1. PdNiAs [P31m], neutral Ni vacancy, 27-atom cell, from the pure elements: DFT (PBE) formation energy E_f 0.42 eV
2. SnZrS2Te2 [No. 156], neutral tin antisite on the sulfur site (next to 3 Zr), 24-atom supercell, referenced to the pure elements: PBE+D3(BJ) formation energy E_f 2.68 eV